DFT results

Compound, Space group, Method, Remark, Mixing enthalpy with respect to P6/mmm BaLaAu4 and P6/mmm SrLaAu4 [meV/atom]
BaSrLa2Au8, Immm, r2SCAN+D3(BJ)-ATM, doubtful: this method may have relaxed the cell to another structure than the given one, 1.886